Compound, Space group, Case, Functional, Remark, Result
uncovered (111) face of copper, -, "O atom (bonded to H and O, and to Cu of the surface) of intact adsorbed HO2, coverage 1.14 per nm²", r2SCAN+rVV10, "at best metastable, as a reacted form is lower", bond length O-H 0.97 Å; bond length O-O 1.53 Å; bond length O-Cu (to the surface) 2.09 Å; height above the adsorbate-free surface's top heavy atom 2.0 Å
α-cristobalite SiO2(101) surface with 4.9 single silanol groups/nm², -, "reaction Ta-O-H* + GaMe3 → Ta-O-GaMe2* + CH4 (next cycle's ligand exchange; following O-H* + TaCl5 → O-TaCl4* + HCl and then O-TaCl4* + H2O → O-TaCl3(OH)* + HCl and then O-TaCl3(OH)* + H2O → O-TaCl2(OH)2* + HCl and then O-TaCl2(OH)2* + H2O → O-TaCl(OH)3* + HCl and then O-TaCl(OH)3* + H2O → O-Ta(OH)4* + HCl; the grafted Ta is bonded to one O and one OH of the surface), 1.63 nm² cell", RPBE//r2SCAN+rVV10, r2SCAN+rVV10 missed its lab check on barriers; other bonds change too, activation barrier (from the adsorbed state) 0.74 eV; transition-state energy (relative to the separated reactants) 0.73 eV; reverse barrier (from the adsorbed products) 1.64 eV
near-interfacial V_Si center in an Al2O3-on-Si(001) stack, -, "0.2 Å into the Si from interface 1, the upper (001) face of Si against Al2O3, at a site bonded to 2 O + 2 Si", TASK, one site in one model; one charge is only metastable; includes a wider rearrangement of the stack; the carrier is trapped on other atoms nearby; its rebonding leaves an atom further out short of a bond; not converged with the cell's size; the same calculation in HSE06 missed its lab check, transition level above valence band of Si (-1/-2) 1.53 eV
HfSi, Pnma, interstitial N next to a vacancy of Hf, RPBE, not checked against measurements, "formation energy relative to that of N's most stable site (extreme Hf-rich limit, where a native defect costs no energy) 5.57 eV; formation energy relative to that of N's most stable site (extreme Si-rich limit, where a native defect costs no energy) 0.00 eV; formation energy relative to that of N's most stable site (chemical potentials midway between their two extremes) 2.19 eV"
diamond cubic Si, -, "complex of a substitutional N dopant and a substitutional Zn dopant, net spin 1 μB at charge 0 and 0 μB at charge -1", HSE06 hybrid DFT, from an extrapolated curve; such values missed their lab check, "relaxation energy (charge 0, from the geometry of charge -1) 0.14 eV; Huang Rhys factor (charge 0, from the geometry of charge -1) 12"
SiC, P63mc, "B on Si's site at the Si core of the basal 90° Shockley partial, 4H polytype, Burgers vector 1/3⟨1-100⟩, line along ⟨11-20⟩, glide plane (0001), core structure: glide set, with the single-period reconstruction, one defect per 12.3 Å of line", HSE06 on r2SCAN geometries, not checked against measurements, "most stable charge state (at the core, Fermi level at mid-gap) 0.00 e; most stable charge state (in the bulk, Fermi level at mid-gap) -1 e; transition level above the bulk valence band (+1/0, at the core) 1.55 eV; transition level above the bulk valence band (0/-1, at the core) 1.93 eV; transition level above the bulk valence band (0/-1, in the bulk) 0.15 eV"
single manganese atom on the (100) face of rhodium, -, -, r2SCAN+rVV10, -, distance to the nearest Rh atom (at the easiest hop's saddle) 2.43 Å; height above the clean surface's outermost atom (at the easiest hop's saddle) 1.98 Å; Bader charge (at the easiest hop's saddle) 0.69 e; magnitude of its Hirshfeld spin moment (at the easiest hop's saddle) 4.66 μB
"bare WC(0001), ending in W", -, "ordered monolayer of the carboxylic acid C9H18O2 (R-COOH → RCOO* + ½ H2, R = octyl), 3.9 molecules per nm², 2 per cell", rev-vdW-DF2, "this kind of calculation missed its lab check; such tilts were far too large; a carboxylate has bent over, and binds through its carbon too", mean tilt of the tails from the surface normal 44.5 degrees
amorphous Ga-Zn oxide (Ga:Zn = 1:5), -, "Zn atom (neighbours O at 1.94, 1.98 and 2.03 Å; H at 1.68 Å; nearest metal Zn at 2.90 Å; 1.68 Å from the defect) at an O vacancy holding two H (charge 0; as two H on metals; the missing O was bonded to 4 Zn; nearest metals Zn at 2.0 Å, Zn at 2.1 Å, Zn at 2.4 Å, Zn at 2.8 Å and Zn at 2.9 Å)", LAK ΔSCF on r2SCAN geometries, not checked against measurements; a learned potential made the glass; includes a lasting rearrangement of the glass, core-level Zn 2p binding-energy shift (relative to its element's mean in the defect-free film) 0.66 eV
HfSiO4, I41/amd, "Cu-on-Hf substitution, net spin 2 μB at charge -1 and 1 μB at charge -2", r2SCAN meta-GGA, such values missed their lab check, "relaxation energy (charge -1, from the geometry of charge -2) 0.94 eV; Huang Rhys factor (charge -1, from the geometry of charge -2) 22; effective phonon energy (charge -1, along the -1/-2 configuration coordinate) 34 meV; relaxation energy (charge -2, from the geometry of charge -1) 1.00 eV; Huang Rhys factor (charge -2, from the geometry of charge -1) 32; effective phonon energy (charge -2, along the -1/-2 configuration coordinate) 24 meV"
RuAl(110)-supported Pd_3 cluster (bare support), -, "lowest form found, unreacted with the surface", r2SCAN+rVV10, this method missed its lab check; the program warned about an electronic state; the slab's magnetism may be an artefact; this method wrongly makes the bulk metal magnetic, energy per atom relative to the bulk metal 0.06 eV
a shorted capacitor of wurtzite AlN (0001) between Ru(0001) electrodes, -, "8 cation planes thick, hcp Ru strained to fit the film, abrupt single-domain model, with 1 N added for each outermost cation at its top interface, polarized away from the top interface, at the interface that the polarization points away from", r2SCAN+rVV10, not checked against measurements, distance from the film's outermost cations to the electrode's first plane 3.31 Å; buckling of the electrode's first plane 0.22 Å; Bader charge of the nearer half of the electrode 7.01 e/nm²; mean Bader charge of the film's outermost N -1.22 e; greatest height of the film's N beyond its outermost cations 2.20 Å
slab of Al0.25Ga0.75N with Si3N4-covered polar faces, -, "N vacancy (charge +1; 1.2 Å into the amorphous Si3N4 from the interface at the metal face (0001) of Al0.25Ga0.75N; nearest its centre are Ga at 1.8 Å, Si at 1.8 Å and Si at 1.8 Å) in a stack", PBEsol on HSE06 geometries, atoms' shifts narrowly missed their lab check; one small model of the interface, initial-state N 1s binding-energy shift caused by the defect (one atom 3.6 Å from the defect's centre) 0.34 eV; initial-state Ga 2p binding-energy shift caused by the defect (one atom 3.6 Å from the defect's centre) 0.43 eV
amorphous-phase LaAlO3, -, one Ar atom, r2SCAN+rVV10, "not checked against measurements; a learned potential made the glass; in some cells one of the path's saddles is unconfirmed, so the barrier may be too low, or counted from a lower form of the glass, or a structure isn't fully relaxed", "barrier to diffusion (highest point of the easiest path through the glass, relative to the lowest site, median over 5 cells) 2.58 eV; barrier to diffusion with zero-point energy (highest point of the easiest path through the glass, relative to the lowest site, median over 5 cells) 2.58 eV"
baddeleyite (ZrO2), -, "Sr-on-Zr substitution, net spin 2 μB at charge +2 and 1 μB at charge +1, in a metastable form at charge +1", r2SCAN meta-GGA, the same atoms are lower as another defect; one charge would lose its carrier to a band; such values missed their lab check, "effective phonon energy (charge +2, along the +2/+1 configuration coordinate) 20 meV; relaxation energy (charge +1, from the geometry of charge +2) 0.55 eV; Huang Rhys factor (charge +1, from the geometry of charge +2) 10; effective phonon energy (charge +1, along the +2/+1 configuration coordinate) 41 meV; emission width at 0 K (electron capture at charge +2) 0.50 eV"
aqueous-phase Si–F hydrolysis of Si(OH)3-F by H2O, -, "1 further explicit water, in pure water, associative path", DLPNO-CCSD(T)/CBS//B3LYP-D4 plus ωB97M-V/SMD solvation, this method missed its lab check, "Gibbs energy barrier at 25 °C (largest rise from the reactants or any minimum reached first) 106.9 kJ/mol; log10 of the Eyring rate per bond in s⁻¹ (25 °C, in pure water) -5.9"